Calculated properties

the aqueous cleavage of the Si-O bond of SiF3-OSi(CH3)3 (a cluster model of a silylated oxide or low-k film) by HF, 3 further explicit waters, etchant at 1 mol/L, associative path by ωB97M-V/SMD//B3LYP-D4 (remark: this method missed its lab check) → gas-phase electronic part of the Gibbs energy barrier at 25 °C 100.0 kJ/mol, continuum solvation part of the Gibbs energy barrier at 25 °C -46.4 kJ/mol, zero-point part of the Gibbs energy barrier at 25 °C -7.2 kJ/mol, thermal enthalpy part of the Gibbs energy barrier at 25 °C -0.2 kJ/mol, entropic (-TΔS) part of the Gibbs energy barrier at 25 °C -2.9 kJ/mol
aqueous cleavage of the Ti-N bond of Ti(OOH)(OH)2-NHTi(OH)3 (a cluster model of titanium nitride in peroxide) by acid hydrolysis with H3O⁺, reactants plus 3 explicit H2O, etchant conc. 1 M, hydrolysis route by ωB97M-V/SMD//B3LYP-D4 (remark: this method missed its lab check; the metal has fewer neighbors than in many solids, so may react far more easily than its film; the metal may hold too few waters; ωB97M-V's barriers on metals are below measured ones; forms with a further bridge, which can be much lower, were left out) → gas-phase electronic part of the Gibbs energy barrier at 25 °C 22.6 kJ/mol, continuum solvation part of the Gibbs energy barrier at 25 °C 17.6 kJ/mol, zero-point part of the Gibbs energy barrier at 25 °C -6.2 kJ/mol, thermal enthalpy part of the Gibbs energy barrier at 25 °C -2.9 kJ/mol, entropic (-TΔS) part of the Gibbs energy barrier at 25 °C 6.8 kJ/mol
oxidation of the Ga–N bond in the GaN cluster model GaCl2(H2O)-NH2 by H2O2 in aqueous solution, microsolvated by 3 additional H2O, c(etchant) = 1 mol/L, oxidation in multiple steps by ωB97M-V/SMD//B3LYP-D4 (remark: this method missed its lab check; probably too high, as this functional overestimates saddles with a long O-O bond; the metal has fewer neighbors than in many solids, so may react far more easily than its film; the metal may hold too few waters; ωB97M-V's barriers on metals are below measured ones) → gas-phase electronic part of the Gibbs energy barrier at 25 °C 12.3 kJ/mol, continuum solvation part of the Gibbs energy barrier at 25 °C 100.1 kJ/mol, zero-point part of the Gibbs energy barrier at 25 °C -1.1 kJ/mol, thermal enthalpy part of the Gibbs energy barrier at 25 °C -0.2 kJ/mol, entropic (-TΔS) part of the Gibbs energy barrier at 25 °C 54.4 kJ/mol
aqueous hydrolysis of the Si-O bond of Si(NH2)(OH)2-OSiH3 (SiON cluster model) assisted by H3PO4, with 3 extra explicit water molecules and 1 M etchant, via an associative route by ωB97M-V/SMD//B3LYP-D4 (remark: this method missed its lab check; probably overstates the barrier, as another protonated group would leave first) → gas-phase electronic part of the Gibbs energy barrier at 25 °C 185.8 kJ/mol, continuum solvation part of the Gibbs energy barrier at 25 °C -124.0 kJ/mol, zero-point part of the Gibbs energy barrier at 25 °C -5.3 kJ/mol, thermal enthalpy part of the Gibbs energy barrier at 25 °C 0.3 kJ/mol, entropic (-TΔS) part of the Gibbs energy barrier at 25 °C -1.3 kJ/mol
Si-C bond breaking in the Si(OH)3-C(SiH3)3 model cluster for SiC or SiCO (etchant: HF, solvent: water), with 3 extra explicit water molecules and 1 M etchant, via an associative route by ωB97M-V/SMD//B3LYP-D4 (remark: this method missed its lab check; rough, as its top isn't a saddle) → gas-phase electronic part of the Gibbs energy barrier at 25 °C 96.1 kJ/mol, continuum solvation part of the Gibbs energy barrier at 25 °C -38.8 kJ/mol, zero-point part of the Gibbs energy barrier at 25 °C 3.2 kJ/mol, thermal enthalpy part of the Gibbs energy barrier at 25 °C 0.1 kJ/mol, entropic (-TΔS) part of the Gibbs energy barrier at 25 °C 48.0 kJ/mol
rupture of the Si–N linkage of SiF3-NHSiH3, a molecular model of silicon nitride, by F⁻ together with NH4⁺ in aqueous medium, 3 additional explicit water molecules, 1 M preassociated etchant, associative pathway by ωB97M-V/SMD//B3LYP-D4 (remark: this method missed its lab check; ωB97M-V's Si-N barriers are far below those from measured etch rates) → gas-phase electronic part of the Gibbs energy barrier at 25 °C 70.1 kJ/mol, continuum solvation part of the Gibbs energy barrier at 25 °C -30.5 kJ/mol, zero-point part of the Gibbs energy barrier at 25 °C -8.9 kJ/mol, thermal enthalpy part of the Gibbs energy barrier at 25 °C -4.9 kJ/mol, entropic (-TΔS) part of the Gibbs energy barrier at 25 °C 11.4 kJ/mol
acid hydrolysis of the B-O bond in B(OH)2-OSi(OH)3 (a borosilicate glass cluster model) with H3O⁺ in aqueous solution, with 3 extra explicit water molecules and 1 M etchant, via an associative route by ωB97M-V/SMD//B3LYP-D4 (remark: this method missed its lab check; probably too high, as the hydronium must stay beside the bond) → gas-phase electronic part of the Gibbs energy barrier at 25 °C -32.2 kJ/mol, continuum solvation part of the Gibbs energy barrier at 25 °C 36.8 kJ/mol, zero-point part of the Gibbs energy barrier at 25 °C 9.2 kJ/mol, thermal enthalpy part of the Gibbs energy barrier at 25 °C -6.3 kJ/mol, entropic (-TΔS) part of the Gibbs energy barrier at 25 °C 68.0 kJ/mol
aqueous Ge-H hydrolysis of the SiGe model cluster GeH(SiH3)F-H by H2O, associative route in pure H₂O, 3 explicit waters in addition to the reactants by ωB97M-V/SMD//B3LYP-D4 (remark: this method missed its lab check; ωB97M-V's barriers for Ge and SiGe are far above those from measured etch rates) → gas-phase electronic part of the Gibbs energy barrier at 25 °C 147.0 kJ/mol, continuum solvation part of the Gibbs energy barrier at 25 °C -44.1 kJ/mol, zero-point part of the Gibbs energy barrier at 25 °C -8.2 kJ/mol, thermal enthalpy part of the Gibbs energy barrier at 25 °C -1.2 kJ/mol, entropic (-TΔS) part of the Gibbs energy barrier at 25 °C 44.3 kJ/mol
aqueous cleavage of the Sn-O bond of Sn(OH)3-OZn(OH)(H2O)2 (a cluster model of an oxide of In, Ga, Zn or Sn, such as IGZO or ITO) by F⁻, 3 additional explicit waters, etchant concentration 1 mol/L, via initial coordination of the entering group to the metal by ωB97M-V/SMD//B3LYP-D4 (remark: this method missed its lab check; the metal has fewer neighbors than in many solids, so may react far more easily than its film; the metal may hold too few waters; ωB97M-V's barriers on metals are below measured ones; forms with a further bridge, which can be much lower, were left out) → gas-phase electronic part of the Gibbs energy barrier at 25 °C 52.3 kJ/mol, continuum solvation part of the Gibbs energy barrier at 25 °C 10.9 kJ/mol, zero-point part of the Gibbs energy barrier at 25 °C -4.2 kJ/mol, thermal enthalpy part of the Gibbs energy barrier at 25 °C 0.4 kJ/mol, entropic (-TΔS) part of the Gibbs energy barrier at 25 °C -2.8 kJ/mol
Si–Si cleavage step in silicon wet etching by aqueous HO2⁻ (cluster model Si(OH)3-SiH3, no O–O cleavage), with 3 extra explicit water molecules and 1 M etchant, via an associative route by ωB97M-V/SMD//B3LYP-D4 (remark: this method missed its lab check) → gas-phase electronic part of the Gibbs energy barrier at 25 °C 21.1 kJ/mol, continuum solvation part of the Gibbs energy barrier at 25 °C 24.2 kJ/mol, zero-point part of the Gibbs energy barrier at 25 °C -5.0 kJ/mol, thermal enthalpy part of the Gibbs energy barrier at 25 °C -0.2 kJ/mol, entropic (-TΔS) part of the Gibbs energy barrier at 25 °C 1.7 kJ/mol
the aqueous cleavage of the Ge-O bond of GeH2(SiH3)-OH (a cluster model of SiGe) by HF2⁻, 3 further explicit waters, etchant at 1 mol/L, associative path by ωB97M-V/SMD//B3LYP-D4 (remark: this method missed its lab check) → gas-phase electronic part of the Gibbs energy barrier at 25 °C -25.7 kJ/mol, continuum solvation part of the Gibbs energy barrier at 25 °C 23.2 kJ/mol, zero-point part of the Gibbs energy barrier at 25 °C 0.7 kJ/mol, thermal enthalpy part of the Gibbs energy barrier at 25 °C -0.6 kJ/mol, entropic (-TΔS) part of the Gibbs energy barrier at 25 °C 52.6 kJ/mol
aqueous-phase scission of the silicon–germanium bond in SiH(GeH3)2-GeH3 (a molecular model for SiGe) by the OH⁻ ion, with 3 extra explicit water molecules and 1 M etchant, via an associative route by ωB97M-V/SMD//B3LYP-D4 (remark: this method missed its lab check; ωB97M-V's barriers for Ge and SiGe are far above those from measured etch rates) → gas-phase electronic part of the Gibbs energy barrier at 25 °C -94.4 kJ/mol, continuum solvation part of the Gibbs energy barrier at 25 °C 79.7 kJ/mol, zero-point part of the Gibbs energy barrier at 25 °C 11.2 kJ/mol, thermal enthalpy part of the Gibbs energy barrier at 25 °C -2.4 kJ/mol, entropic (-TΔS) part of the Gibbs energy barrier at 25 °C 60.4 kJ/mol